| crystal | space group | theory | calculated least direct gap [eV] | calculated band gap with spin-orbit coupling [eV] | density [g/cm³] | energy above competing phases [meV/atom] |
|---|---|---|---|---|---|---|
| AgAlAs2Ca3Se2 | P2/m | HSE | 1.47 | 1.44 | 4.36 | 25 |